Calculated properties

- Ti3WC4 [Pm-3m]: r2SCAN shear modulus 225 GPa, Young's modulus 541 GPa